Simulation summary

r2SCAN gives BaSrNi2Sn2 [Cm] (-0.75% biaxial strain in the (001) plane) a maximum first-shell bond length around barium of 2.973 Å and a strain perpendicular to the (001) plane of 0.593 %. r2SCAN gives BaNiPb2 [Cmcm] (+1% uniaxial strain parallel to [100]) a maximum first-shell bond length around barium of 3.892 Å and an average strain perpendicular to the loading direction of -0.240 %. r2SCAN predicts that BaAs3 [C2/m] (+1% uniaxial strain parallel to [001]) has a maximum first-shell bond length around barium of 3.792 Å and an average strain perpendicular to the loading direction of -0.227 %. r2SCAN predicts that BaSrGeAs2 [P21] (-0.75% biaxial strain in the (001) plane) has a maximum first-shell bond length around barium of 3.770 Å and a strain perpendicular to the (001) plane of 0.354 %. r2SCAN gives BaPdF5 [Immm] a maximum first-shell bond length around barium of 2.600 Å. HSE06 gives Ba4TiRuO8 [Cmmm] (-0.5% uniaxial strain parallel to [010]) a maximum first-shell bond length around barium of 2.852 Å. r2SCAN predicts that BaSr3Pt4Te4 [C2/m] (+0.5% uniaxial strain along [010]) has a maximum first-shell bond length around barium of 3.528 Å and an average strain perpendicular to the loading direction of -0.187 %. r2SCAN predicts that Ba2Bi2O7 [C2/m] ((010) plane strained biaxially by -2.4%) has a maximum first-shell bond length around barium of 2.763 Å and a strain perpendicular to the (010) plane of 3.018 %. r2SCAN gives Ba2In2O5 [Ima2] (+2% uniaxial strain along [010]) a maximum first-shell bond length around barium of 2.874 Å and an average strain perpendicular to the loading direction of -0.637 %. HSE06 predicts that BaSr2CaS4 [Cmmm] ((001) plane strained biaxially by -1%) has a maximum first-shell bond length around barium of 3.123 Å and a strain perpendicular to the (001) plane of 0.693 %. r2SCAN predicts that BaRu2Ge2 [Fddd] (3 GPa) has a maximum first-shell bond length around barium of 3.682 Å and a relative change in volume ΔV/V0 of -2.800 %. r2SCAN gives Ba2Bi2O5 [P21/c] (+0.75% uniaxial strain along [010]) a maximum first-shell bond length around barium of 3.176 Å and an average strain perpendicular to the loading direction of -0.368 %.